First-principles data

rhombohedral Fe4O9Sc2 in #167
functional: r2SCAN+U
mean atomic volume: 11.0 Å³/atom

cubic AlB3Fe10 in #225
functional: r2SCAN
mean atomic volume: 10.8 Å³/atom

monoclinic Ba5C2CuO2 in #12
functional: r2SCAN
remark: the magnetic order is undecided
maximum local moment m_max: 0.18 Bohr magnetons
net magnetization: 0.00 T
magnitude of the spin polarisation of the Fermi-level density of states: 0.00 %
energy advantage of parallel spin alignment over the best alternative arrangement: -4 meV per magnetic atom

tetragonal CrI2OV in #131
functional: r2SCAN
remark: the magnetic order is undecided
maximum local moment m_max: 2.96 Bohr magnetons
net magnetization: 0.10 T
energy advantage of parallel spin alignment over the best alternative arrangement: -230 meV per magnetic atom